DFT results

crystal  symmetry  functional  remark  energy relative to the composition-weighted average of In2AlBAs4 and In2AlBSb4 in their Amm2 forms [meV atom⁻¹]
In4Al2B2Sb5As3  No. 44  LDA  doubtful: it includes the strain energy of another functional's geometry  57.09
In4Al2B2SbAs7  Cm  PBEsol  -  14.86